Simulation summary

silver chromium thiophosphate (AgCrP2S6) (space group P2/c, No. 13), isolated sheet, 2-layer
functional: r2SCAN
remark: not the ground state
electron affinity χ: 4.85 eV

BaMnAs2O8 (space group C2/m), (100) surface, 12.1 Å film
functional: HSE06
remark: not the ground state
electron affinity χ: 5.41 eV

ZnReF6 (space group R-3), (11-20) surface, 5.2 Å film
functional: PBEsol
electron affinity χ: 4.60 eV

Ca2MoO5 (space group C2), (100) surface, 12.9 Å film
functional: LAK
electron affinity χ: 2.45 eV

Sn2CaTe3 (space group P-3m1, No. 164), (10-10) face, 11.6 Å slab
functional: PBEsol
electron affinity χ: 4.21 eV

BiSnCs (space group P6_3mc, No. 186), (10-10) face, 4.0 Å slab
functional: PBEsol
electron affinity χ: 3.60 eV

strontium zincate (SrZnO2) (space group Pnma, No. 62), (010) face, 8.3 Å slab
functional: r2SCAN+D4
electron affinity χ: 2.27 eV

elemental silicon (Si) (space group P2_1/m, No. 11), (100) face, H-passivated thin film, t = 14.2 Å
functional: PBEsol
electron affinity χ: 4.16 eV

lead monoxide (PbO) (space group P6_3mc, No. 186), isolated sheet, 4-layer
functional: HSE06
remark: doubtful
electron affinity χ: 2.13 eV

Al3Ga2As3Sb2 (space group I-4m2, No. 119), (100) face, 4.2 Å slab
functional: PBEsol
electron affinity χ: 3.95 eV

BaO3 (space group Aea2), (010) surface, 3.6 Å film
functional: HSEsol+SOC
electron affinity χ: 1.27 eV

Zn2SiF8 (space group C2/m, No. 12), (010) face, 9.7 Å slab
functional: PBEsol
electron affinity χ: 4.79 eV

Sr2Sc2O5 (space group C2/m), (001) surface, 11.1 Å film
functional: r2SCAN
electron affinity χ: 1.59 eV

antifluorite dirubidium oxide, (110) face, 19.0 Å slab
functional: r2SCAN+SOC
electron affinity χ: 0.96 eV

SnZrHfS6 (space group R3, No. 146), isolated sheet, 2-layer
functional: TASK
electron affinity χ: 5.55 eV

aluminium selenide (Al2Se3) (space group P3m1, No. 156), isolated sheet, 1 ML
functional: sX-LDA
remark: doubtful
electron affinity χ: 5.31 eV

strontium trisulfide (SrS3), (100) slab, thickness: approx. 13 Å
functional: BEEF-vdW
electron affinity χ: 4.21 eV

Rb2TeCl2Br4 (space group I4/m, No. 87), (101) face, 18.3 Å slab
functional: SCAN+rVV10
electron affinity χ: 3.90 eV

TlCO2H (space group Pnna), (001) surface, 11.7 Å film
functional: r2SCAN+SOC
electron affinity χ: 3.25 eV

CuF3, sheet
functional: r2SCAN+D4
electron affinity χ: 8.40 eV

AuAsTe (space group C2/m, No. 12), (001) face, 13.1 Å slab
functional: HSE06
remark: doubtful
electron affinity χ: 4.48 eV

BiBaS2F (space group P4/nmm, No. 129), (101) face, 11.8 Å slab
functional: PBEsol
electron affinity χ: 3.80 eV

calcium dichloride (CaCl2) (space group P4_2/mnm, No. 136), (101) face, 3.5 Å slab
functional: r2SCAN
electron affinity χ: 1.82 eV

ReTl2Cl2Br4 (space group C2/m, No. 12), (110) face, 11.5 Å slab
functional: HSE06
remark: not the ground state
electron affinity χ: 4.28 eV